First-principles data

Formula	Space group	Case	Method	Remark	Hole eff. mass (directional harmonic avg.) [m0]
anticotunnite dilithium oxide	-	(100) biaxial strain, ε = +3%	GLLB-SC	-	1.844
Ga5InN6	P2/m	on the lattice of Sc5InN6	r2SCAN	doubtful: a control may not isolate what it is meant to, or may not be quite as described	0.746
Mg2HgS2Te	Cmc2_1, no. 36	-	PBEsol	-	0.410
KNaTl2Cl8	I-4	-1% uniaxial strain along [100]	r2SCAN	doubtful	2.375